monoclinic TlRbCs2F4 (space group P2/m) by r²SCAN => effective hole mass parallel to b 1.7 m_0, effective mass of holes in the [10−1] direction 3.0 m_0, effective mass of holes in the [101] direction 9.0 m_0
monoclinic CoHgKCl6 (space group C2) by r2SCAN+U+rVV10 => electron effective mass mn* (density of states) 19 m_0, electron effective density of states (Nc) at room temperature 2.1e+21 cm^-3, ΔE to next CB (same spin) 0.10 eV, mh 6.1 m_0, in-plane effective mass of holes 4.6 m_0, density-of-states mass md* for holes 6.9 m_0
rhombohedral Pt3PdBa2 (space group R-3m) by r²SCAN => resistivity–mean free path product along the worst axis 58.5 ×10⁻¹⁶ Ω m²
hexagonal GaFe3Ge2 (space group P6/mmm) by r²SCAN => nearest-neighbour bond length d(Fe–Ge) 2.48 Å, nearest-neighbour bond length d(Fe–Ga) 2.49 Å
cubic MnCo3Se4 (space group P-43m) by r²SCAN => shear modulus 23.8 GPa, Young modulus 57.3 GPa, transverse contraction ratio 0.20, calculated density 5.30 g/cm^3, bulk modulus B 32.2 GPa, AU 0.01
monoclinic Cu8Cs3Se6 (space group C2/m) by r²SCAN => 5p-projected electron count per Cs site in the occupied bands 6.0, band center ε_5p − EF of occupied Cs states -9.45 eV, 3d-projected electron count per Cu site in the occupied bands 9.8, band center ε_3d − EF of occupied Cu states -2.36 eV, 4p-projected electron count per Se site in the occupied bands 5.0, band center ε_4p − EF of occupied Se states -3.47 eV
orthorhombic IrCo3 (space group Cmmm) by r²SCAN => Im ε_inter at ħω = 3 eV 20, Im ε_inter at ħω = 5 eV 5.7
tetragonal Sn3InPt4Sr2 (space group P-4m2) by r²SCAN => Im ε_inter at ħω = 3 eV 6.1, Im ε_inter at ħω = 5 eV 6.0
orthorhombic IrMo3Nb4 (space group Pmmm) by r²SCAN => heat of formation -0.27 eV per atom
tetragonal PbSr4O5 (space group I4) by HSE => theoretical direct band gap 4.04 eV, theoretical electronic band gap Eg with SOC included 3.50 eV, theoretical smallest same-k valence-to-conduction gap with SOC 3.50 eV
monoclinic CuY2Si (space group P21/m) by r²SCAN => magnetic moment 0.22 μ_B/atom
tetragonal RbFr2H3 (space group I4/mmm) by r2SCAN+rVV10 => ⟨q_Bader⟩(Fr) 0.75 e, ⟨q_Bader⟩(Rb) 0.79 e, ⟨q_Bader⟩(H) -0.76 e